First-principles data

Au$_{3}$ZnPt$_{8}$Ni$_{8}$Sc$_{4}$ [Fmm2, orthorhombic] by PET-OMat-S (machine-learned potential) => formation energy per atom -0.6 eV/atom
Nb$_{4}$TiTa$_{4}$ [Fmmm, orthorhombic] by DFT-r2SCAN => formation energy per atom 0.0 eV/atom
HgCd$_{4}$O$_{5}$ [C2/m, monoclinic] by DFT-PBEsol => formation energy per atom -0.9 eV/atom
Ga$_{6}$MoNbZr$_{8}$ [I$\bar{4}$2m, tetragonal] by DFT-PBEsol => formation energy per atom -0.5 eV/atom
CrMoRu6Al4 [Amm2] by MACE-MPA-0 (machine-learned potential) => formation energy per atom -0.5 eV/atom
GaCsH$_{4}$ [Pnma, orthorhombic] by DFT-PBEsol (remark: doubtful: two programs disagree under PBEsol) => formation energy per atom -0.2 eV/atom
La$_{4}$CaN$_{4}$ [I4/m, tetragonal] by r2SCAN+SOC (remark: doubtful: it includes the strain energy of another functional's geometry) => formation energy per atom -1.3 eV/atom
TiMoSe2Te2 [C2/m] by rev-vdW-DF2 => formation energy per atom -0.6 eV/atom